With hybrid DFT (HSE06), we obtain for interstitial H (H_i) in 3C-silicon carbide (3C polytype, charge 0, spin 1/2, about Cs symmetry, nucleus: C with 4 Si at 1.89 Å, 5.11 Å from the atom with the most spin) (remark: this charge is never the stable one; the cell is far too small for this state) an isotropic ¹³C hyperfine coupling a of 20.0 MHz, an axial ¹³C hyperfine coupling b (A∥ = a + 2b) of 0.06 MHz, a net spin on the atom (in its Voronoi cell) of 0.003 electrons and a net s spin on the atom (in its PAW sphere) of 0.003 electrons.